transition-state theory on HSE06-D3(BJ)//r2SCAN+rVV10 predicts that the etch step *Mg + *OH + HBr(g) → *Mg-Br + H2O(g) (HBr turning OH into H2O; once the site has reacted with 1 HBr) on MgO(100) (clean surface) (simulation cell of 1.41 nm²) (remark: not checked against measurements; a barrierless path may exist; the products lie above the transition state) has a log10 of the reaction rate per free site in s⁻¹ from the gas phase at 1 Torr and 250 °C of 0.7, a log10 of the reaction rate per free site in s⁻¹ from the gas phase at 1 Torr and 600 °C of 1.7, a log₁₀[k(25 °C)/s⁻¹] for reaction from the adsorbed complex of -3.4, a log₁₀[k(250 °C)/s⁻¹] for reaction from the adsorbed complex of 3.7 and a log₁₀[k(600 °C)/s⁻¹] for reaction from the adsorbed complex of 7.4. r2SCAN predicts that an O vacancy near the interface of Al2O3 on GaN(0001) (1.1 Å into the amorphous Al2O3 from interface 2, the N face, (000-1), of GaN against Al2O3, total charge +1, reaction: H in the O vacancy → the vacancy + H on a nearby anion) (remark: one path at one site in one model; not checked against measurements) has a ΔE‡ (forward) of 2.19 eV, a reverse barrier of 0.69 eV and an energy change of the reaction (products minus reactants) of 1.50 eV. optB86b-vdW on r2SCAN geometries predicts that Ti diffusion via vacancies in TaSi2 (tantalum disilicide) (P6222, hexagonal) (substitutional on the Ta site, paired with a Ta vacancy, chemical potentials limited by the elemental phases or spontaneous vacancy formation, competing compounds neglected) (remark: the same calculation in r2SCAN missed its lab check; an upper bound; diffusion in real samples may be far faster) has an activation energy for diffusion including vacancy formation in the tantalum-rich limit of 8.46 eV and an activation energy for diffusion including vacancy formation in the silicon-rich limit of 7.10 eV. a collision-limit estimate on ωB97M-V//PBE0-D3(BJ) gives the gas-phase reaction In(NMe2)2 → In(NMe2) + NMe2 (remark: not checked against measurements) a log10 of an upper bound on the high-pressure rate constant in s⁻¹ at 200 °C of 12.0.